DFT results

Crystal; Space group; Case; Theory; Remark; Result
Cu1 Li1 Ni2 Ru2 Si2; P-4m2; -; r²SCAN; -; bulk elastic modulus 214 GPa
S4 Si1 Zn2; I-4; -; r²SCAN+rVV10; -; average volume per atom 19.6 A^3/atom
Ag3 P2 Tl3; R-3m; -; r²SCAN+rVV10; -; bulk elastic modulus 40 GPa
Hg7Zn24SiSe32; Cm; -; HSEsol; -; magnetic moment 0.00 μB per atom
BiCd24Be7Se32; P-43m; -; PBEsol; -; average volume per atom 25.5 A^3/atom
Al2 Ge2 Sr1; P-3m1; -; r²SCAN+rVV10; -; bulk elastic modulus 63 GPa
Cu1 In1 Se4 Zn2; I-42m; -; r²SCAN+rVV10; -; average volume per atom 23.3 A^3/atom
cotunnite-type calcium fluoride; -; O_i; r²SCAN, against HSE06's band edges; -; "donor level below the CBM 8.04 eV; acceptor energy level EA measured from the top of the valence band 4.27 eV; distance of the deepest charge transition level from the closer band edge 4.62 eV"
Ca2 Rh3 Zn1(0001) surface; R-3m; -; RPBE; on (0001), next to Ca and Rh; "dissociation barrier of adsorbed N2 (RPBE) 1.28 eV; Ea(N2(g) dissociative adsorption, RPBE) 0.72 eV; RPBE dissociative adsorption energy of N2 (adjacent fragments) 0.32 eV; RPBE transition-state energy for N2 dissociation 0.722 eV"
As4 Pd6 Sr1; P-6m2; -; r²SCAN; -; E_f -0.55 eV per atom
La1 Ni1 O6 Ru1 Sr1(11-3) surface; Pc; -; r²SCAN; -; E_surf 1.39 J m-2
Ag1 In3 P2 Te2(001) surface; P-4m2; -; band alignment in G0W0 (on r²SCAN's bands); -; "ionization energy (G0W0) 5.40 eV; one-shot GW electron affinity at the most stable facet 4.69 eV"
Y2NiIn2Sn4; Cmmm; (010) surface, no spin; r²SCAN; -; E_surf 0.77 J m-2
Re1 Ta3(210) surface; Fm-3m; -; r²SCAN; -; workfunction 4.15 eV
Co5 Mg1 Ti4(110) surface; P4/mmm; slab: large; r²SCAN; -; "ΔE_Cl* (r2SCAN) -2.45 eV; *OH adsorption energy ΔE from r2SCAN -2.14 eV; atomic chlorine adsorption energy minus OH adsorption energy from the r²SCAN meta-GGA -0.315 eV"
Ga4GeSb2Se; I-4; -; HSE06; -; "calculated smallest direct gap 0.89 eV; calculated fundamental gap including spin–orbit effects 0.73 eV"